Computed values

thermal ALD of Mo₅Si₃ on Si-terminated Mo₅Si₃(110) using Mo(N(CH₃)₂)4 followed by Si₂H₆, doses: 10 Pa for 2 s then 100 Pa for 10 s, with 5 s purges by a mean-field microkinetic model on rev-vdW-DF2 (worse than guessing on published processes) (remark: this model missed its lab check; growth from the precursor alone may be false; the model has no sink for the precursor's carbon, so any that stays limits growth; saturation is unsure, as dense layers rebuild the surface; unlimited, CVD-like growth from an endless supply of gas, off the film's composition, with solid C favoured; the precursor alone deposits more if its residues can form a compound; not yet steady) => net GPC (Mo, 200 °C) 0.21 atoms/nm², net GPC (Si, 200 °C) 0.43 atoms/nm²
thermal ALD of MoSi₂ by sequential MoBr₄ and then SiH₃N(CH₃)₂ exposures on Mo/Si-terminated tetragonal-phase MoSi₂(110), doses: 10 Pa for 2 s then 100 Pa for 10 s, with 5 s purges by a mean-field microkinetic model on rev-vdW-DF2 (worse than guessing on published processes) (remark: this model missed its lab check; growth from the precursor alone may be false; saturation is unsure, as dense layers rebuild the surface; self-limited growth, with solid C favoured; the amount may depend on the film's assumed reach; the outcome rests on a by-product's vapour pressure, which is very unsure) => net GPC (Mo, 400 °C) 17 atoms/nm², net GPC (Si, 400 °C) 34 atoms/nm²
thermal ALD of Mo on Mo(111) from Mo(C6H6)2, then O3, then H2, doses: 10 Pa for 2 s then 100 Pa for 10 s then 100 Pa for 10 s, with 5 s purges by a mean-field microkinetic model on optB88-vdW//rev-vdW-DF2 (worse than guessing on published processes) (remark: this model missed its lab check; the model has no sink for the precursor's carbon, so any that stays limits growth; saturation is unsure, as dense layers rebuild the surface; self-limited growth, with solid MoO2 favoured) => net GPC (Mo, 300 °C) 1.6 atoms/nm²
thermal ALD of Mo₃Si on Si-terminated Mo₃Si(110) using Mo(N(CH₃)₂)4 followed by SiH₂I₂, doses: 10 Pa for 2 s then 100 Pa for 10 s, with 5 s purges by a mean-field microkinetic model on r2SCAN+rVV10//rev-vdW-DF2 (worse than guessing on published processes) (remark: this model missed its lab check; growth from the precursor alone may be false; the model has no sink for the precursor's carbon, so any that stays limits growth; some by-products' volatility is assumed; saturation is unsure, as dense layers rebuild the surface; self-limited growth, off the film's composition, with solid C favoured; the precursor alone deposits more if its residues can form a compound; growth that counts as self-limited may still rise with the dose) => net GPC (Mo, 300 °C) 0.98 atoms/nm², net GPC (Si, 300 °C) 2.0 atoms/nm², net GPC (Si, 400 °C) 1.9 atoms/nm²